Computed values

Formula; Symmetry; Method; Result; expt.
orthorhombic CeY2Cd9; No. 71; DFT (PBEsol); "density 8.310 g/cc; ⟨dNN⟩ 3.035 Å; lattice constant a 5.001 Å; b lattice parameter 7.084 Å; unit-cell edge length c 15.00 Å; mean bond length at the Ce site for 8-fold coordination 3.101 Å"; -
ZrIrSb; P-42m; r2SCAN meta-GGA; "density 10.35 g/cc; ⟨dNN⟩ 2.747 Å; lattice constant a 6.448 Å; unit-cell edge length c 6.255 Å; mean bond length at the Zr site for 4-fold coordination 2.754 Å"; -
monoclinic La2Co2O5; No. 15; HSE06 hybrid DFT; "density 6.741 g/cc; ⟨dNN⟩ 2.001 Å; lattice constant a 7.931 Å; b lattice parameter 7.934 Å; unit-cell edge length c 7.488 Å; conventional unit cell angle β 95.84 °"; -
orthorhombic Sc6AlGaO2; No. 69; r2SCAN meta-GGA; "density 3.899 g/cc; ⟨dNN⟩ 2.355 Å; lattice constant a 6.566 Å; b lattice parameter 8.470 Å; unit-cell edge length c 12.20 Å; mean bond length at the Ga site for 16-fold coordination 3.258 Å"; -
orthorhombic TaV2WTe8; No. 44; r²SCAN+rVV10; "density 7.830 g/cc; ⟨dNN⟩ 2.723 Å; lattice constant a 3.628 Å; b lattice parameter 27.72 Å; unit-cell edge length c 6.274 Å; mean bond length at the V site for 6-fold coordination 2.709 Å"; -
orthorhombic Hg6ZnCd5Se4Te8; No. 42; r2SCAN meta-GGA; "density 6.721 g/cc; ⟨dNN⟩ 2.732 Å; lattice constant a 9.066 Å; b lattice parameter 9.083 Å; unit-cell edge length c 38.01 Å; mean bond length at the Zn site for 4-fold coordination 2.582 Å"; -
trigonal Mn9SiGe2; No. 164; r2SCAN meta-GGA; "density 6.968 g/cc; ⟨dNN⟩ 2.636 Å; lattice constant a 5.314 Å; unit-cell edge length c 6.507 Å; mean bond length at the Ge site for 12-fold coordination 2.664 Å; mean bond length at the Si site for 12-fold coordination 2.642 Å"; -
orthorhombic Ba2Sr2SeTe3; No. 65; r2SCAN meta-GGA; "density 4.827 g/cc; ⟨dNN⟩ 3.364 Å; lattice constant a 9.589 Å; b lattice parameter 13.66 Å; unit-cell edge length c 4.787 Å; mean bond length at the Ba site for 6-fold coordination 3.398 Å"; -
orthorhombic W4Ru3Ir; No. 42; r2SCAN meta-GGA; "density 17.22 g/cc; ⟨dNN⟩ 2.698 Å; lattice constant a 5.606 Å; b lattice parameter 8.881 Å; unit-cell edge length c 9.533 Å; mean bond length at the Ir site for 12-fold coordination 2.762 Å"; -
monoclinic Cu2SiTe3; No. 9; HSE06 hybrid DFT; "density 5.675 g/cc; ⟨dNN⟩ 2.536 Å; lattice constant a 7.245 Å; b lattice parameter 12.68 Å; unit-cell edge length c 7.233 Å; conventional unit cell angle β 108.6 °"; Cu2SiTe3 (cubic or tetragonal): density = 5.69 g/cm³ (X-ray density, X-ray diffraction)
ZrTi6Sn3Si; R3m; r2SCAN meta-GGA; "density 6.248 g/cc; ⟨dNN⟩ 2.742 Å; lattice constant a 5.647 Å; unit-cell edge length c 22.02 Å; mean bond length at the Sn site for 10-fold coordination 2.980 Å; mean bond length at the Si site for 10-fold coordination 2.772 Å"; -
monoclinic ZrSnPtSeS5; No. 8; r²SCAN+rVV10; "density 5.370 g/cc; ⟨dNN⟩ 2.478 Å; lattice constant a 18.36 Å; b lattice parameter 3.659 Å; unit-cell edge length c 5.932 Å; conventional unit cell angle β 91.01 °"; -